DFT results

crystal & symmetry & system & method & remark & result \\
\hline
HfO$_{2}$ on Si(001) with an interfacial SiO$_{2}$ layer & - & Si atom (bonded to 3 O at 1.61 to 1.63 Å and 1 Si at 2.38 Å; 1.3 Å from the defect's centre; 2.3 Å into the amorphous SiO2 from the SiO2/HfO2 interface nearest the channel's upper face) at an O vacancy (charge 0; 2.1 Å into the amorphous SiO2 from the SiO2/HfO2 interface nearest the channel's upper face) in a stack & HSE06 ΔSCF & atoms' shifts narrowly missed their lab check; one small model of the interface; the frozen core made Si's shifts 12% too large in test molecules; includes this model's interface dipole & ΔBE(Si 2p) vs. the interior mean of defect-free Si 3.00 eV \\
gas-phase dissociative ionization e⁻ + Se(NEt2)(OH) → Se(OH) + NEt2⁺ (rearranged) + 2 e⁻ & - & - & B2GP-PLYP-D3(BJ)//ωB97X-D3(BJ) & not checked against measurements & thermochemical onset at 0 K 7.30 eV \\
gallium mononitride (GaN) & No. 186 & interstitial Na at the threading screw (c-type) dislocation, screw dislocation, b = [0001], line parallel to b, lowest-energy core configuration found, 1 defect per 10.4 Å of dislocation length & dielectric-dependent r2SCAN hybrid on r2SCAN geometries & the same calculation in r2SCAN missed its lab check in Si & binding energy to the dislocation in charge state +1 (positive = attractive) 1.81 eV \\
ZrO$_{2}$($\bar{1}$11) (monoclinic, hydroxylated, 4.5 bridging OH/nm²) & - & band of the symmetric Hf-O stretch of O bonded to Hf and Zr (mixed with the Zr-O stretch of O bonded to Hf and Zr; antisymmetric Zr-O stretch of O bonded to Hf and three Zr; one mode per cell) at the reacting site after the step O-H* + O-HfCl3* → (O)2HfCl2* + HCl (earlier: HfCl4 binds at O-H and loses Cl as HCl), 1.3 nm² supercell & r2SCAN+rVV10 & such values missed their lab check in r2SCAN+rVV10; the product may have lower forms & harmonic normal-mode frequency 612 1/cm; harmonic wavenumber after deuteration (H → D) 610 1/cm \\